crystal & case & method & remark & transition level above valence band of amorphous ZrO2 (+1/0) [eV] \\
\hline
an O vacancy near the interface of amorphous ZrO2 on amorphous SiO2 & 1.3 Å into the amorphous ZrO2 from interface 2, at a site bonded to 3 Zr & DFT-r2SCAN & one site in one model; a metastable level in HSE06; the glass itself may hold the carrier; the same calculation in HSE06 missed its lab check & 3.06 \\